Calculations on ordered Cu2Zn0.5Cd0.5SiS2Se2 in P1, No. 1 with SCAN+rVV10 (remark: doubtful: it includes the strain energy of another functional's geometry) yield a mixing energy relative to Cu2ZnSiS2Se2 and Cu2CdSiS2Se2 in the C2 structure of 5.406 meV per atom.